DFT results

RPBE predicts that interstitial H at an asymmetric Σ75 (3 -4 0)/(2 -11 10) GB in fcc Cu, 52.2° (ML-potential energy ranking 18 of 151 (1 = lowest energy), solute loading 1.04 atoms per nm²) (remark: not checked against measurements; may depend on the cell's size) has an energy change on moving the solute from its most stable site in bulk Cu to this site (negative if bound) of -0.11 eV.